First-principles data

| crystal | symmetry | theory | remark | result |
|---|---|---|---|---|
| HfP2Y | R-3m | r²SCAN | - | C11 218 GPa; C12 57.3 GPa; C13 80.3 GPa; C33 198 GPa; C44 101 GPa; C14 31.4 GPa |
| HgNi2S3 | P-3m1 | r²SCAN | - | colour parameter L* 75; a* 2; colour coordinate b* -5; C* (CIELAB color) 5 |
| CaCl2N2 | C2/m | r2SCAN+rVV10 | - | Bader volume averaged over Ca sites 13.2 Å^3; Bader volume averaged over N sites 19.4 Å^3; Bader volume averaged over Cl sites 34.6 Å^3 |
| Ga2NiY8 | C2/m | r²SCAN | - | 4d-projected electron count per Y site in the occupied bands 2.1; normalized first moment of the occupied Y 4d projected density of states about E_F -1.36 eV; 3d-projected electron count per Ni site in the occupied bands 8.8; normalized first moment of the occupied Ni 3d projected density of states about E_F -2.08 eV; 4s-projected electron count per Ga site in the occupied bands 1.2; normalized first moment of the occupied Ga 4s projected density of states about E_F -6.33 eV |
| Ag2ZrTeO6 | Fm-3m | r2SCAN + spin-orbit coupling | - | spin-orbit-induced spin splitting in the valence band 0.00 meV; valence-band spin-splitting strength α_v 0.00 eV Å; CB spin splitting 0.00 meV; spin-splitting parameter α of the conduction band 0.00 eV Å |
| As2HfP2Ti3 | P3m1 | r²SCAN | - | compression modulus 137 GPa |
| CaFe2O6Sn | R3 | r2SCAN+U | - | average net Bader charge per Ca atom 1.60 e; average net Bader charge per Fe atom 1.90 e; average net Bader charge per Sn atom 2.52 e; average net Bader charge per O atom -1.32 e |
| AgNi2CoF8 | Cmmm | r2SCAN+U | - | C44 14.3 GPa; C55 25.3 GPa; C66 9.4 GPa |
| CoInNiTi | F-43m | r²SCAN | - | real relative permittivity (n² − k²) at 633 nm 3.4; dielectric loss factor ε″ at 633 nm wavelength 24 |
| B1 zirconium nitride | - | r²SCAN | - | imaginary part of the interband dielectric function at 3 eV 0.55; imaginary part of the interband dielectric function at 5 eV 4.0 |
| IrLa2Pt | P-3m1 | r²SCAN | - | imaginary part of the interband dielectric function at 0.5 eV 19; imaginary part of the interband dielectric function at 0.75 eV 21; imaginary part of the interband dielectric function at 1 eV 20; imaginary part of the interband dielectric function at 1.25 eV 20; imaginary part of the interband dielectric function at 1.5 eV 16; imaginary part of the interband dielectric function at 2 eV 7.1 |
| Cu3Fe4O24V6 | P1 | r2SCAN+U | - | effective hole mass along a direction 17 degrees from the crystallographic b axis 9.6 m_e; effective hole mass 8° away from the [111] direction 25 m_e |
| Ni4PtW | F-43m | r²SCAN | - | 450 nm reflectance 61 %; 550 nm reflectance 69 %; 633 nm reflectance 67 %; 650 nm reflectance 67 % |
| Ag2NiO2 | C2/m | r²SCAN | - | silver 4d density of states at the Fermi energy per eV per silver atom 0.048; nickel 3d density of states at the Fermi energy per eV per nickel atom 0.56; oxygen 2p density of states at the Fermi energy per eV per oxygen atom 0.34 |
| ScHf4C3N2 | R-3m | r²SCAN | - | N(E_F) with SOC 0.14 per eV per atom; E_coh (SOC) 7.57 eV/atom |
| MnO6PaSr2 | I4/mmm | r2SCAN+U shifted to the HSE06 gap | - | refractive index for 589 nm light polarised normal to the c axis 2.10; RI at 589 nm (along c) 2.00 |
| NiPTa4 | I422 | r²SCAN | - | plasma energy 3.32 eV; rms electron group velocity at E_F 3.62 ×10⁵ m/s; ρ_0 × λ 16.8 ×10⁻¹⁶ Ω m²; smallest intraband plasma frequency 2.66 eV; largest principal value of ω_p 4.36 eV; resistivity × MFP along the best axis 9.79 ×10⁻¹⁶ Ω m² |
| Au3BaGa | I4mm | r²SCAN | - | N(E_F) with SOC 0.44 per eV per atom |
| ScWB4 | P6/mmm | r²SCAN | metallic, and in good metals electrons carry most of the heat | bulk-to-shear modulus ratio 1.17; longitudinal wave speed c_L 8.26 km s⁻¹; speed of sound (transverse waves) 5.22 km s⁻¹; average sound velocity 5.74 km s⁻¹; characteristic Debye temperature Θ 817 K; minimum phonon thermal conductivity 2.4 W/(m·K) |
| Ag2CuBr2Cl | Cmc21 | r2SCAN+rVV10 | - | formation energy per atom -0.4 eV/atom |
| Ba3In5 | Cmcm | r²SCAN | - | barium 5d density of states at the Fermi energy per eV per barium atom 0.38; indium 5s density of states at the Fermi energy per eV per indium atom 0.022; indium 5p density of states at the Fermi energy per eV per indium atom 0.33 |
| AlDy | Pbcm | r²SCAN | - | resistivity × MFP, worst axis 50.0 ×10⁻¹⁶ Ω m² |
| LaPPt | I4_1md | r²SCAN | - | real relative permittivity (n² − k²) at 633 nm 6.7; dielectric loss factor ε″ at 633 nm wavelength 11 |
| C13H14O2S2 | P-1 | HSE06 | - | calculated smallest direct gap 3.32 eV; calculated band gap including spin-orbit coupling 3.32 eV |
| AgAsBiO5 | C2/c | r²SCAN | - | formation energy per atom -1.0 eV/atom |
| As2CrLaO8 | P-3m1 | r2SCAN+U | - | electron DOS effective mass 5.8 m_e; effective density of states for electrons at T = 300 K 3.5e+20 cm^-3; splitting between the lowest CB and the next like-spin CB 0.18 eV; effective mass of holes 7.4 m_e; density of states effective mass of holes 12 m_e; valence band effective density of states N_v at 300 K 1e+21 cm^-3 |
| Cu2S3Ti | Cc | r2SCAN shifted to the HSE06 gap | - | calculated excess of the optical onset over the energy gap 0.18 eV; lowest photon energy with direct absorption coefficient α_dir ≥ 10 μm⁻¹ 1.67 eV; direct absorption coefficient at 589 nm 31 per μm; ideal solar cell efficiency for a 0.5 μm thick absorber with direct absorption only 26.6 % |
| AsCuMnS4 | Imma | r²SCAN | - | Cu-site V_zz 0.44 ×10²¹ V/m²; asymmetry parameter η of the Cu EFG tensor 0.22; modulus of the copper nuclear quadrupole coupling e²Qq/h 2.36 MHz; frequency of the uppermost Cu NQR line 1.19 MHz; Mn-site V_zz -0.38 ×10²¹ V/m²; asymmetry parameter η of the Mn EFG tensor 0.33 |
| CaLi2PuS4 | I-4m2 | r2SCAN shifted to the HSE06 gap | - | refractive index for 589 nm light polarised normal to the c axis 2.84; RI at 589 nm (along c) 3.01 |
| EuGdSe2 | R-3m | r2SCAN+rVV10 | - | μ_0M 0.020 T; Fermi-level spin polarization -11 % |
| N6TaTi5 | C2/m | r²SCAN | - | nearest-neighbour Ti–N distance 2.10 Å; nearest-neighbour Ta–N distance 2.15 Å |
| V4AuC3 | P63/mmc | r²SCAN | - | N(E_F) 0.56 per eV per atom |